Simulation summary

SiClI2 adsorbed on Si-terminated Mo5Si3(110) was studied in RPBE//rev-vdW-DF2 (remark: the same calculation in rev-vdW-DF2 missed its lab check), where its formation energy relative to HCl(g), SiH4(g), HI(g) and H2(g) equals -1.94 eV.
the H interstitial near the interface between HfO2/SiO2 and Si0.75Ge0.25(001) strained to Si (0.3 Å into the amorphous SiO2 from interface 4, the lower (001) face of Si0.75Ge0.25 against SiO2, bonded to 1 O at charge +1, bonded to 1 Si at charge -1, Fermi level at the VBM of Si0.75Ge0.25, against H2 molecules) was studied in r²SCAN (remark: one site in one model; its depth differs with its charge; not checked against measurements), where its formation energy for a defect charge of +1 equals 0.52 eV.
Al(CH3)3Cl adsorbed on Al-terminated Ni2Al3(10-11) was studied in RPBE//rev-vdW-DF2 (remark: the same calculation in rev-vdW-DF2 missed its lab check; some starts fell apart, so it may be short-lived), where its formation energy ΔE_f with respect to solid aluminum and gaseous CH4, HCl and H2 equals 0.15 eV.
Within rev-vdW-DF2, cyclo-CCCHCCH(O)CH adsorbed on Ir(100) (remark: this method missed its lab check) is found to have a formation energy E_f with respect to gaseous H2O, CH4 and H2 of 7.50 eV.
Within HISS, an O vacancy near the interface of orthorhombic HfO2(100) on amorphous Al2O3 (0.1 Å into the orthorhombic HfO2 from interface 2, at a site bonded to 1 Al + 2 Hf, Fermi level at the VBM of orthorhombic HfO2, against O2 molecules) (remark: one site in one model; includes a wider rearrangement of the stack; not checked against measurements) is found to have a formation energy for a defect charge of -2 of 19.26 eV.
Within HSE06+D3(BJ), interstitial O near the interface of amorphous HfO2 on monolayer WSe2 (6.8 Å into the amorphous HfO2 from interface 2, bonded to 2 Hf + 1 O at charge 0, bonded to 3 Hf at charge -2, Fermi level at the VBM of monolayer WSe2, against O2 molecules) (remark: one site in one model; its depth differs with its charge; not checked against measurements) is found to have a formation energy for a defect charge of -2 of 0.21 eV.
Within rev-vdW-DF2, CHCCHCHCHCCH adsorbed on Rh(100) (remark: this method missed its lab check) is found to have a formation energy (reference species: CH4(g), H2(g)) of 5.18 eV.
Within r²SCAN, interstitial H near the interface of HfO2 on Ge(001) (3.9 Å into the Ge from interface 1, the upper (001) face of Ge against HfO2, bonded to 1 Ge at charge +1, bonded to 1 Ge at charge -1, Fermi level at the VBM of Ge, against H2 molecules) (remark: one site in one model; not checked against measurements) is found to have a formation energy for a defect charge of 0 of 1.40 eV.